According to r2SCAN+rVV10, the reaction Ru(EtCp)* + H2 → RuH(EtCp)* + H* (with that H on an atom that held the fragment) on Ru(EtCp)(dmpd)-exposed amorphous Al₂O₃ (7.2 OH·nm⁻²) carrying O-Ru(EtCp)* from reaction with O-H*, with Hdmpd released (1.11 nm² surface unit cell) (remark: not checked against measurements; one patch of a glass that a learned potential made; the slab has a lower form) has a TS energy relative to separated reactants of 0.61 eV and an energy of the adsorbed products relative to the separated reactants of 0.09 eV.

At the HSE06-D3(BJ)//r2SCAN+rVV10 with a ωB97M-V cluster correction level, the reaction Ge-H* + Ru(tmm)(CO)3 → Ge-Ru(CO)3(tmm·H)* (Ru(tmm)(CO)3 = tricarbonyl(trimethylenemethane)ruthenium) on Si₀.₅Ge₀.₅(100) with Si-OH and Ge-H on every dimer, zigzagging between the two sides of the row (1.22 nm² surface unit cell) (remark: r2SCAN+rVV10 missed its lab check on barriers; one random arrangement of the alloy) shows a TS energy relative to separated reactants of 1.09 eV.

At the rev-vdW-DF2//r2SCAN+rVV10 level, the reaction CoCp2 → C10H9Co* + H* (by C-H scission; CoCp2 = bis(cyclopentadienyl)cobalt) at a full inhibitor layer of aniline (bound by aniline → C6H6N* + ½ H2; 1.9 per nm²), less one molecule per cell, on Ru (0001), bare (1.57 nm² surface unit cell) (remark: not checked against measurements) shows a TS energy relative to separated reactants of -1.07 eV, an activation barrier from the adsorbed state of 0.24 eV, a ΔE‡ shift of the TS level by the inhibitor (inhibited − uninhibited, best site on each) of 0.37 eV and an energy of the adsorbed products relative to the separated reactants of -1.99 eV.

According to r2SCAN+rVV10, the reaction [C5H7O2]* + Ru(EtCp)2 → EtCp* + [C5H7O2]Ru(EtCp)* (Ru(EtCp)2 = bis(ethylcyclopentadienyl)ruthenium) at a full inhibitor layer of acetylacetone (enol) (bound by Hacac + OH* → C5H7O2* + H2O; 2.5 per nm²), less one molecule per cell, on native-oxide model for ruthenium consisting of a disordered RuO₂ layer on Ru(0001) with 3.8 OH per square nanometre (1.57 nm² surface unit cell) (remark: not checked against measurements; from a constrained structure, not a true saddle; its electronic state is in doubt; one patch of a glass that a learned potential made) has a TS energy relative to separated reactants of 2.70 eV and an activation barrier from the adsorbed state of 3.99 eV.

According to optB88-vdW//r2SCAN+rVV10, the reaction Ru(EtCp)* + H2 → RuH* + EtCpH on hydroxylated monoclinic ZrO2(-111), with 4.5 bridging OH per nm², carrying the product of O-H* + Ru(EtCp)(dmpd) → O-Ru(EtCp)* + Hdmpd (1.33 nm² surface unit cell) (remark: not checked against measurements; a barrierless path may exist; from a constrained structure, not a true saddle) has a TS energy relative to separated reactants of 0.26 eV.

At the rev-vdW-DF2//r2SCAN+rVV10 level, the reaction Ru(chd)(CO)3 → C9H7O3Ru* + H* (by C-H scission, on the surface's metal atoms; Ru(chd)(CO)3 = tricarbonyl(1,3-cyclohexadiene)ruthenium) at a full inhibitor layer of ethanol (bound by EtOH → C2H5O* + ½ H2; 6.7 per nm²) on bare (100) face of TiN (1.78 nm² surface unit cell) (remark: not checked against measurements; from a constrained structure, not a true saddle) shows a TS energy relative to separated reactants of 3.31 eV and a ΔE‡ shift of the TS level by the inhibitor (inhibited − uninhibited, best site on each) of 3.17 eV.

According to r2SCAN+rVV10, the reaction CoCp(CO)2 → Co(C5H5)(CO)* + CO* (CoCp(CO)2 = dicarbonyl(cyclopentadienyl)cobalt) at a full inhibitor layer of acetylacetone (enol) (bound by Hacac → C5H7O2* + ½ H2; 2.7 per nm²), less one molecule per cell, on Co (0001), bare (1.47 nm² surface unit cell) (remark: not checked against measurements; from a constrained structure, not a true saddle) has a TS energy relative to separated reactants of -1.85 eV, an activation barrier from the adsorbed state of 0.43 eV and a ΔE‡ shift of the TS level by the inhibitor (inhibited − uninhibited, best site on each) of 0.67 eV.

According to r2SCAN+rVV10, the reaction O-H* + InCp → O-In* + CpH (InCp = (cyclopentadienyl)indium) at a full inhibitor layer of (dimethylamino)trimethylsilane (bound by SiMe3(NMe2) + H* → SiC3H9* + C2H7N; 2.5 per nm²), less one molecule per cell, on amorphous HfO₂ with 6.7 OH/nm² (1.19 nm² surface unit cell) (remark: not checked against measurements; one patch of a glass that a learned potential made) has a TS energy relative to separated reactants of 0.04 eV, an activation barrier from the adsorbed state of 0.78 eV, a ΔE‡ shift of the TS level by the inhibitor (inhibited − uninhibited, best site on each) of 0.14 eV, an energy of the adsorbed products relative to the separated reactants of -0.57 eV and a reaction energy to the fully separated products, referenced to the separated reactants of -0.07 eV.

According to r2SCAN+rVV10, the reaction [C6H6N]* + Hf(NMe2)4 → NMe2* + [C6H6N]Hf(NMe2)3 (Hf(NMe2)4 = tetrakis(dimethylamido)hafnium) at a full inhibitor layer of aniline (bound by aniline → C6H6N* + ½ H2; 3.9 per nm²) on Mo(110)-(2×1)-O (0.5 ML, threefold hollow sites) (1.82 nm² surface unit cell) (remark: not checked against measurements; from a constrained structure, not a true saddle) has a TS energy relative to separated reactants of 2.90 eV and an activation barrier from the adsorbed state of 3.71 eV.

According to r2SCAN+rVV10, the reaction [C4H9S]* + Hf(NMe2)4 → NMe2* + [C4H9S]Hf(NMe2)3 (Hf(NMe2)4 = tetrakis(dimethylamido)hafnium) at a full inhibitor layer of butanethiol (bound by BuSH → C4H9S* + H*; 4.4 per nm²), less one molecule per cell, on bare NiSi(010) slab cut from the Pnma cell with b as its shortest edge (1.13 nm² surface unit cell) (remark: not checked against measurements; from a constrained structure, not a true saddle; the reference layer relaxed to a lower form; the slab has a lower form) has a TS energy relative to separated reactants of 1.15 eV.

According to RPBE//r2SCAN+rVV10, the reaction Ru(acac)2(CO)2 → Ru(acac)(CO)2* + acac* (Ru(acac)2(CO)2 = bis(acetylacetonato)dicarbonylruthenium) on Pt (111), bare (1.67 nm² surface unit cell) (remark: r2SCAN+rVV10 missed its lab check on barriers; a higher saddle may lie on the way; its electronic state is in doubt; the saddle may be that of another motion) has a TS energy relative to separated reactants of 1.75 eV.

At the r2SCAN+rVV10 level, the reaction Ru(EtCp)2 → C14H17Ru* + H* (by C-H scission; Ru(EtCp)2 = bis(ethylcyclopentadienyl)ruthenium) at a full inhibitor layer of isopropanol (bound by iPrOH → C3H7O* + ½ H2; 3.4 per nm²), less one molecule per cell, on Cu (111), bare (1.48 nm² surface unit cell) (remark: not checked against measurements; the inhibitors move aside, over an unknown barrier) shows a TS energy relative to separated reactants of 0.36 eV, an activation barrier from the adsorbed state of 1.39 eV, a ΔE‡ shift of the TS level by the inhibitor (inhibited − uninhibited, best site on each) of 0.40 eV and an energy of the adsorbed products relative to the separated reactants of -0.38 eV.

At the rev-vdW-DF2//r2SCAN+rVV10 level, the reaction [C4H9S]* + Mo(NtBu)2(NMe2)2 → NMe2* + [C4H9S]Mo(NtBu)2(NMe2) (Mo(NtBu)2(NMe2)2 = bis(tert-butylimido)bis(dimethylamido)molybdenum) at a full inhibitor layer of butanethiol (bound by BuSH → C4H9S* + ½ H2; 6.1 per nm²) on W (110), bare (1.48 nm² surface unit cell) (remark: not checked against measurements; an inhibitor lifts off the surface, over an unknown barrier; from a constrained structure, not a true saddle) shows a TS energy relative to separated reactants of 8.40 eV and an activation barrier from the adsorbed state of 8.91 eV.

At the ωB97M-V//r2SCAN+rVV10 level, the reaction N-[C6H12BO2]* + Ru(EtCp)2 → N-Ru(EtCp)* + [C6H12BO2]EtCp (Ru(EtCp)2 = bis(ethylcyclopentadienyl)ruthenium) at a full inhibitor layer of pinacolborane (bound by HBpin + H* → BC6H12O2* + H2; 1.7 per nm²), less one molecule per cell, on amorphous Si3N4 with 4.3 NH2 and 4.3 NH per nm² (1.16 nm² cell) (remark: not checked against measurements; from a constrained structure, not a true saddle; its edge-sharing tetrahedra may be unusually reactive; one patch of a glass that a learned potential made; the slab has a lower form) shows a TS energy relative to separated reactants of 5.25 eV and an activation barrier from the adsorbed state of 6.54 eV.

At the r2SCAN+rVV10 level, the reaction MoOCl(μ-O)* + H2 → MoHCl(OH)(μ-O)* on Si(100)-(2×1), with one H on each dimer atom, carrying the product of Si-H* + MoO2Cl2 → Si-MoO2Cl* + HCl (with one of its O inserted into a bond of the surface) (1.18 nm² surface unit cell) (remark: not checked against measurements; a barrierless path may exist; a spin crossing wasn't calculated; a structure isn't fully relaxed; its electronic state is in doubt; the path was followed in a higher electronic state; the precursor's own reaction is doubtful) shows a TS energy relative to separated reactants of 0.89 eV.

At the optB88-vdW//r2SCAN+rVV10 level, the reaction O-H* + MoO2Cl2 → O-MoO2Cl* + HCl at a full inhibitor layer of ethanol (bound by EtOH + OH* → C2H5O* + H2O; 3.4 per nm²) on amorphous MoO₃ slab with a surface OH density of 4.1 per nm², modeling the native oxide on molybdenum (1.46 nm² surface unit cell) (remark: not checked against measurements; from a constrained structure, not a true saddle; one patch of a glass that a learned potential made) shows a TS energy relative to separated reactants of 0.02 eV, an activation barrier from the adsorbed state of 0.88 eV and a ΔE‡ shift of the TS level by the inhibitor (inhibited − uninhibited, best site on each) of 0.03 eV.